- PdGa2 (space group Fm-3m): r2SCAN (remark: without LO-TO splitting) ω_max(Γ) 178 cm^-1
- Ti2Fe3P2 (space group R3m): r2SCAN (remark: without LO-TO splitting) ω_max(Γ) 380 cm^-1
- In2Mg (space group I4/mcm): PBEsol (remark: without LO-TO splitting) ω_max(Γ) 318 cm^-1
- MgZrIrGa (space group F-43m): PBEsol (remark: without LO-TO splitting) ω_max(Γ) 314 cm^-1
- Mg2Sn2P3As (space group C2), +2.25% biaxial strain in the (001) plane, other dimensions held: HSE06 (remark: without LO-TO splitting) ω_max(Γ) 337 cm^-1
- KRhTe2 (space group P-3m1): rev-vdW-DF2 (remark: without LO-TO splitting) ω_max(Γ) 196 cm^-1
- Ti2Sn (space group I4/mmm), +2.4% shear strain between [001] and [100]: r2SCAN (remark: without LO-TO splitting) ω_max(Γ) 270 cm^-1
- weberite-type La3TaO7 (space group Cmcm), -3% uniaxial strain along [010]: r2SCAN (remark: without LO-TO splitting) ω_max(Γ) 836 cm^-1
- TiIrCoGe (space group I-4m2): HSE06 (remark: without LO-TO splitting) ω_max(Γ) 301 cm^-1
- Au2AgZn (space group P4/mmm): BLYP (remark: doubtful: the pseudopotential, basis or grid may have caused an error; without LO-TO splitting) ω_max(Γ) 170 cm^-1
- MgCd3S3Se (space group P3m1), at 4 GPa: optB88-vdW (remark: without LO-TO splitting) ω_max(Γ) 356 cm^-1
- AuSnBi (space group F-43m): PET-OMAD-S (machine-learned potential) (remark: without LO-TO splitting) ω_max(Γ) 89 cm^-1